Simulation summary

Calculations on AlH(CH3)2 adsorbed on Al/Ni-terminated NiAl(110) precovered with 3.0 (EtCp) per nm² (1.64 nm² cell) with rev-vdW-DF2 yield a shortest Al–Ni bond length between adsorbate and surface of 2.46 angstrom, a shortest adsorbate-surface Al-Al bond length of 2.87 angstrom, a shortest H–Ni bond length between adsorbate and surface of 1.56 angstrom, a longest intra-adsorbate Al-C bond length of 2.03 angstrom and a length of the Al–H bond in the adsorbed state of 1.88 angstrom.